With r2SCAN meta-GGA, we obtain for KNaBa2Br6 in R3 (+1.5% biaxial strain in the (0001) plane) a strain energy E$_{s}$ of 1.191 meV per atom and a mean in-plane stress σ$_{∥}$ (positive = tensile) of 0.326 GPa. Calculations on hexagonal MoP (+2.25% shear strain between [11-20] and [1-100]) with MACE-MPA-0 (machine-learned potential) yield a strain energy E$_{s}$ of 3.077 meV per atom and a τ$_{shear}$ of 3.078 GPa. With DFT-LDA, we obtain for Ga$_{2}$TaAsO$_{8}$ in Cmmm (-1.2% biaxial strain in the (010) plane) a strain energy E$_{s}$ of 6.275 meV per atom and a mean in-plane stress σ$_{∥}$ (positive = tensile) of -7.967 GPa. With PET-OMAD-S (machine-learned potential), we obtain for Mg$_{4}$TaNbN$_{6}$ in Cm (+2.4% biaxial strain in the (100) plane) a strain energy E$_{s}$ of 8.221 meV per atom and a mean in-plane stress σ$_{∥}$ (positive = tensile) of 4.160 GPa. With vdW-DF3-opt1, we obtain for Hg$_{2}$GeTe$_{4}$ in I$\bar{4}$ (+3.38% shear strain between [001] and [100]) a strain energy E$_{s}$ of 2.128 meV per atom and a τ$_{shear}$ of 0.628 GPa. With r²SCAN+rVV10, we obtain for ε-MoO$_{3}$ (-1.5% uniaxial strain along [001]) a strain energy E$_{s}$ of 0.353 meV per atom and a tension-positive uniaxial stress of -0.665 GPa. With rVV10, we obtain for solid hydrogen peroxide (HO) (+2.4% biaxial strain in the (110) plane) a strain energy E$_{s}$ of 1.263 meV per atom and a mean in-plane stress σ$_{∥}$ (positive = tensile) of 1.028 GPa. With r2SCAN meta-GGA, we obtain for B$_{2}$AsSb in P$\bar{4}$m2 (-2.25% uniaxial strain along [001]) a strain energy E$_{s}$ of 5.387 meV per atom and a tension-positive uniaxial stress of -4.731 GPa. With PET-MAD-S 1.6 (machine-learned potential), we obtain for MoP$_{2}$ in Cmc2$_{1}$ (-1% biaxial strain in the (100) plane) a strain energy E$_{s}$ of 3.155 meV per atom and a mean in-plane stress σ$_{∥}$ (positive = tensile) of -3.546 GPa. With DFT (PBEsol), we obtain for scheelite-type HfGeO$_{4}$ (+2.4% uniaxial strain along [100]) a strain energy E$_{s}$ of 5.732 meV per atom and a tension-positive uniaxial stress of 7.497 GPa. With r2SCAN meta-GGA, we obtain for cubic RbMgCl$_{3}$ (-0.5% biaxial strain in the (110) plane) a strain energy E$_{s}$ of 0.284 meV per atom and a mean in-plane stress σ$_{∥}$ (positive = tensile) of -0.369 GPa. With PET-OMAD-S+D3(BJ) (machine-learned potential), we obtain for InGa$_{2}$Al$_{3}$As$_{6}$ in P3m1 (+1.5% biaxial strain in the (0001) plane) a strain energy E$_{s}$ of 4.747 meV per atom and a mean in-plane stress σ$_{∥}$ (positive = tensile) of 2.141 GPa. Calculations on Ti$_{3}$TaNb$_{2}$W$_{3}$Al$_{3}$ in Imm2 (-1% biaxial strain in the (001) plane) with DFT (PBEsol) yield a strain energy E$_{s}$ of 1.445 meV per atom and a mean in-plane stress σ$_{∥}$ (positive = tensile) of -1.452 GPa. Calculations on Ca$_{3}$SiO in Imma (-3.6% uniaxial strain along [010], other dimensions held) with r2SCAN meta-GGA yield a strain energy E$_{s}$ of 12.64 meV per atom and a tension-positive uniaxial stress of -5.655 GPa. Calculations on Ba$_{2}$ScSbO$_{6}$ in Fm$\bar{3}$m (+1.5% biaxial strain in the (001) plane) with r2SCAN meta-GGA yield a strain energy E$_{s}$ of 5.804 meV per atom and a mean in-plane stress σ$_{∥}$ (positive = tensile) of 4.318 GPa. With r2SCAN meta-GGA, we obtain for SrLaAg$_{2}$Ga$_{2}$ in P$\bar{3}$m1 (-1.2% uniaxial strain along [11-20]) (remark: doubtful: the k-mesh, or the interpolation on it, may be too coarse) a strain energy E$_{s}$ of 0.219 meV per atom and a tension-positive uniaxial stress of -0.535 GPa. Calculations on NiPdZn$_{2}$As$_{2}$ in P$\bar{4}$m2 (+0.75% uniaxial strain along [100]) with PET-OMat-S (machine-learned potential) yield a strain energy E$_{s}$ of 0.205 meV per atom and a tension-positive uniaxial stress of 0.541 GPa. With r2SCAN meta-GGA, we obtain for MgHgZn$_{2}$Se$_{4}$ in P$\bar{4}$m2 (-4.5% biaxial strain in the (001) plane) a strain energy E$_{s}$ of 21.05 meV per atom and a mean in-plane stress σ$_{∥}$ (positive = tensile) of -3.120 GPa. Calculations on CsNaOsO$_{4}$ in I$\bar{4}$ (-1.5% biaxial strain in the (100) plane) with r2SCAN meta-GGA yield a strain energy E$_{s}$ of 1.060 meV per atom and a mean in-plane stress σ$_{∥}$ (positive = tensile) of -0.491 GPa. Calculations on rock salt GaN (-1% uniaxial strain along [001]) with r2SCAN meta-GGA yield a strain energy E$_{s}$ of 0.821 meV per atom and a tension-positive uniaxial stress of -2.692 GPa. Calculations on TiO$_{2}$ in Pna2$_{1}$ (+2% uniaxial strain along [010]) with r2SCAN meta-GGA yield a strain energy E$_{s}$ of 1.125 meV per atom and a tension-positive uniaxial stress of 0.765 GPa. Calculations on Rb$_{2}$NaP in P6$_{3}$/mmc (+1.5% biaxial strain in the (0001) plane) with r2SCAN meta-GGA yield a strain energy E$_{s}$ of 1.666 meV per atom and a mean in-plane stress σ$_{∥}$ (positive = tensile) of 0.518 GPa. Calculations on ZnMoN$_{2}$ in P6$_{3}$/mmc (+1% biaxial strain in the (0001) plane) with AM05 yield a strain energy E$_{s}$ of 3.716 meV per atom and a mean in-plane stress σ$_{∥}$ (positive = tensile) of 6.303 GPa. With r2SCAN meta-GGA, we obtain for SrCu$_{2}$SiS$_{3}$Se in P1 (+0.8% biaxial strain in the (001) plane) a strain energy E$_{s}$ of 1.078 meV per atom and a mean in-plane stress σ$_{∥}$ (positive = tensile) of 1.011 GPa. With PET-OMat-S (machine-learned potential), we obtain for monoclinic WO$_{3}$ in P2$_{1}$/c (-3% uniaxial strain along [100], other dimensions held) (remark: doubtful) a strain energy E$_{s}$ of 7.889 meV per atom and a tension-positive uniaxial stress of -5.945 GPa. Calculations on TiNi$_{2}$ in Cmcm (-1% uniaxial strain along [010]) with HSE06 hybrid DFT (remark: doubtful) yield a strain energy E$_{s}$ of 0.220 meV per atom and a tension-positive uniaxial stress of -1.133 GPa. Calculations on TiNH in F$\bar{4}$3m (+1.5% shear strain between [001] and [110]) with DFT-LDA yield a strain energy E$_{s}$ of -1.195 meV per atom and a τ$_{shear}$ of -0.268 GPa. Calculations on KNbO3 in Amm2 (+1.12% shear strain between [001] and [100]) with r2SCAN meta-GGA yield a strain energy E$_{s}$ of 0.343 meV per atom and a τ$_{shear}$ of 0.873 GPa. Calculations on AlB$_{4}$N$_{5}$ in I$\bar{4}$m2 (-2.25% biaxial strain in the (001) plane) with r2SCAN meta-GGA yield a strain energy E$_{s}$ of 16.62 meV per atom and a mean in-plane stress σ$_{∥}$ (positive = tensile) of -18.34 GPa. Calculations on PdAl$_{2}$ in Fm$\bar{3}$m (+1.2% biaxial strain in the (001) plane) with PET-MAD-S 1.6 (machine-learned potential) yield a strain energy E$_{s}$ of 1.883 meV per atom and a mean in-plane stress σ$_{∥}$ (positive = tensile) of 1.513 GPa. Calculations on Si-III (-1.6% biaxial strain in the (001) plane) with DFT (PBEsol) yield a strain energy E$_{s}$ of 5.491 meV per atom and a mean in-plane stress σ$_{∥}$ (positive = tensile) of -3.149 GPa. With PET-MAD-S 1.6 (machine-learned potential), we obtain for Rh7Ga in Fm-3m (+2.4% uniaxial strain along [001], other dimensions held) a strain energy E$_{s}$ of 8.047 meV per atom and a tension-positive uniaxial stress of 7.682 GPa.